Calculated properties

Task: estimate the PBE0@PBE result for a sheet of AlGa3Te2SeS (remark: doubtful).
Answer: ionization energy 6.23 eV

Q: What does GGA-PBEsol give for the (11-20) face of R8 silicon (R-3) (slab thickness 11.7 Å, H-passivated)?
A: The ionization energy is 4.41 eV.

Q: What does HSE06@PBE give for the (11-20) face of ordered Al0.5Ga0.5P (P3m1) (9.7-Å-thick slab)?
A: The ionization energy is 6.07 eV.

Task: estimate the GGA-PBE result for the (0001) face of MgCuO3 (magnesium copper oxide) (R-3) (9.1-Å-thick slab).
Answer: ionization energy 7.38 eV

Task: estimate the LDA result for the (100) face of BiLiSeTe (Pmn2_1) (6.7-Å-thick slab).
Answer: ionization energy 5.09 eV

Task: estimate the PBE+D3(BJ) result for a sheet of YCl3 (C2/m) (2 layers).
Answer: ionization energy 8.26 eV

Q: What does PBE+D3 give for the (010) face of BaCa2F6 (barium calcium fluoride) (Immm) (11.7-Å-thick slab)?
A: The ionization energy is 7.01 eV.

Q: What does GGA-PBE give for the (010) face of Al2Ga2P3As (Cm) (3.9-Å-thick slab)?
A: The ionization energy is 5.71 eV.

Q: What does PBE+D3(BJ) give for a freestanding sheet of MoSeTe (R3m) (number of layers: 1) (remark: doubtful)?
A: The ionization energy is 4.75 eV.

Task: estimate the SCAN result for a sheet of Sb3AsN4 (remark: doubtful).
Answer: ionization energy 4.96 eV

Q: What does HSE06+D3(BJ) give for the (110) surface of rock-salt SrTe (Fm-3m) (9.5 Å film)?
A: The ionization energy is 4.77 eV.

Q: What does LDA give for a freestanding sheet of GaTlSSe (remark: doubtful)?
A: The ionization energy is 5.38 eV.